When Ir on Ge(110) is calculated with r2SCAN with HSE06 band edges (remark: this method failed a lab check: a barrier's change between two nitrides or other such compounds on Si or Ge), the electron barrier is 0.446 eV and the hole barrier is 0.207 eV. Experiment gives Ir on Ge a Schottky barrier for electrons of 0.42 eV (300 K, n-type; average where reported values spread).
When 1L InSe on a TiS2 electrode is calculated with r2SCAN+rVV10 with HSE06 band edges (remark: this method failed a lab check: a barrier's change between two contacts, against spectra), the electron barrier is 1.71 eV and the hole barrier is 0.701 eV.
We ran r2SCAN+rVV10 with HSE06 band edges on the SrMoO4(112) (scheelite structure)–Rh(001) interface and found that its electron barrier is 1.46 eV.
When a rhombohedral Bi3Se4(0001) contact to cubic BaF2(111), coincidence cell 2 is calculated with r2SCAN+rVV10 with HSE06 band edges (remark: this method failed a lab check: a barrier's change between two metals on one substrate), the electron barrier is 4.69 eV and the hole barrier is 4.14 eV.
We ran r2SCAN with HSE06 band edges on Sb on CdSe(0001) (remark: this method failed a lab check: a barrier's change between two contacts on one III–V crystal; this method failed a lab check: a barrier's change between two nitrides or other such compounds on Si or Ge) and found that its electron barrier is -0.570 eV and its hole barrier is 1.98 eV.
We ran r2SCAN+rVV10 with HSE06 band edges on a hexagonal Ru(10-11) contact to tetragonal LaCuOSe(101) (remark: this method failed a lab check: a barrier's change between two metals on one substrate) and found that its electron barrier is 1.29 eV and its hole barrier is 1.34 eV.
When 1L ZrSe2 on a NbSe2 electrode is calculated with r2SCAN+rVV10 with HSE06 band edges (remark: this method failed a lab check: a barrier's change between two contacts, against spectra), the electron barrier is 0.751 eV and the hole barrier is 0.292 eV.
When a CrB-type NiB(010) contact to monoclinic HfO2(11-1), coincidence cell 2 is calculated with r2SCAN+rVV10 with HSE06 band edges (remark: this method failed a lab check: a barrier's change between two metals on one substrate), the electron barrier is 2.23 eV and the hole barrier is 3.44 eV.
We ran r2SCAN+rVV10 with HSE06 band edges on a H-phase Ti2AlN(0001) contact to tetragonal AuI(001) (remark: this method failed a lab check: a barrier's change between two metals on one substrate) and found that its electron barrier is 0.890 eV and its hole barrier is 1.21 eV.
We ran r2SCAN+rVV10 with HSE06 band edges on the ZrO2(−111) (baddeleyite structure)–TiAl(101) interface and found that its electron barrier is 1.20 eV.
We ran r2SCAN with HSE06 band edges on W on Ga2AsSb(001) (remark: this method failed a lab check: a barrier's change between two contacts on one III–V crystal; this method failed a lab check: a barrier's change between two nitrides or other such compounds on Si or Ge) and found that its electron barrier is 0.170 eV and its hole barrier is 0.242 eV.
When a hexagonal ZrB2(10-11) contact to B3 AlSb(110) is calculated with r2SCAN+rVV10 with HSE06 band edges (remark: this method failed a lab check: a barrier's change between two metals on one substrate), the electron barrier is 0.785 eV and the hole barrier is 0.770 eV.
We ran r2SCAN+rVV10 with HSE06 band edges on a GdFeO3-type SrRuO3(100) contact to cubic BP(110) (remark: this method failed a lab check: a barrier's change between two metals on one substrate) and found that its electron barrier is 1.39 eV and its hole barrier is 0.564 eV.
We ran r2SCAN with HSE06 band edges on Nb on InAs(110) (remark: this method failed a lab check: a barrier's change between two contacts on one III–V crystal; this method failed a lab check: a barrier's change between two nitrides or other such compounds on Si or Ge) and found that its electron barrier is -0.275 eV and its hole barrier is 0.524 eV.
We ran r2SCAN+rVV10 with HSE06 band edges on Fm-3m Cu(110) on Fm-3m Cs2GeF6(110) (remark: this method failed a lab check: a barrier's change between two metals on one substrate) and found that its electron barrier is 2.19 eV and its hole barrier is 6.61 eV.
When a B1 ErAs(100) contact to cubic SrTiO3(100) is calculated with r2SCAN+rVV10 with HSE06 band edges (remark: this method failed a lab check: a barrier's change between two metals on one substrate; 4f levels left out), the electron barrier is 0.279 eV and the hole barrier is 3.06 eV.